DFT results

Compound & Symmetry & System & Theory & Result \\
\hline
K$_{7}$Ba$_{2}$Ta$_{3}$Se$_{15}$ & P2$_{1}$, monoclinic & - & rev-vdW-DF2 & magnetization M 0.00 μB per atom \\
AgSbSe & P2$_{1}$/c, monoclinic & - & G0W0 from HSE06 with spin-orbit coupling & energy margin of the topological classification (G0W0) 1.04 eV \\
YCoSi & P6$_{3}$/mmc, hexagonal & - & r2SCAN & magnetization M 0.00 μB per atom \\
FeCo$_{2}$Al$_{4}$ & R-3m, rhombohedral & - & r2SCAN & magnetization M 0.36 μB per atom \\
ZrW2O7 & P21/c & - & r2SCAN+rVV10 & cell volume per atom 11.7 Å^3/atom \\
TaVMn & Imma & - & r2SCAN+rVV10 & magnetization M 0.00 μB per atom \\
Y$_{2}$TiN$_{2}$ & P2$_{1}$/m, monoclinic & - & r2SCAN & largest site-resolved magnetic moment 0.15 Bohr magnetons; magnetization 0.00 T; abs((N_↑ − N_↓)/(N_↑ + N_↓)) at E$_{F}$ 0.00 % \\
TiMnH & P4/mmm, tetragonal & double counting: fixed, bands: pbesol, kelvin: 600 & PBEsol+DMFT at 600 K with a fixed double counting, paramagnetic & theoretical paramagnetic-phase band gap from dynamical mean-field theory 0.0 eV; largest long-lived local moment of the paramagnet along a single axis from dynamical mean-field theory 2.36 Bohr magnetons; maximum DMFT instantaneous local moment √⟨m_z²⟩ 2.91 Bohr magnetons \\
Ag$_{3}$GaSnO$_{5}$ & C2/m, monoclinic & - & r2SCAN+rVV10 & magnetization M 0.00 μB per atom \\
Fe$_{4}$CoPd$_{3}$Al$_{8}$ & I4/mmm, tetragonal & - & r2SCAN+rVV10 & theoretical E$_{g}$ 0.00 eV \\
BaSr$_{5}$O$_{6}$ & C2/m, monoclinic & - & r2SCAN & shear modulus of elasticity 54 GPa; E-modulus 135 GPa \\
Bi$_{2}$NiHfO$_{6}$ & R3, rhombohedral & - & r2SCAN+U+rVV10 & largest site-resolved magnetic moment 1.71 Bohr magnetons; magnetization 0.00 T; energy of the lowest non-ferromagnetic order relative to the ferromagnetic state -1 meV per magnetic atom \\